First-principles data

the aqueous reaction H2O + SiF(OH)(OSiH3)2 → SiH3(OH) + SiF(OH)2(OSiH3) (undissociated molecules at 1 mol/L in pure water, no explicit solvent) was studied in ωB97M-V/SMD//B3LYP-D4 (remark: checked against only a few measurements), where its Gibbs free energy of reaction at 25 °C equals 4.1 kJ mol⁻¹ and its change in electronic energy on reaction equals 18.5 kJ mol⁻¹.
the aqueous reaction HF + H16GeSi9 (SMILES [SiH2]1[SiH]2[SiH2][SiH]3[SiH2][SiH]1[SiH2][SiH]([SiH2]2)[GeH2]3) → H17FGeSi9 (SMILES [F][GeH2][SiH]1[SiH2][SiH]2[SiH2][SiH2][SiH2][SiH]([SiH2]2)[SiH2]1) (un-ionized molecules at 1 M in pure water, without explicit solvation) was studied in ωB97M-V/C-PCM//B3LYP-D4 (remark: checked against only a few measurements), where its Gibbs free energy of reaction at 25 °C equals 18.0 kJ mol⁻¹.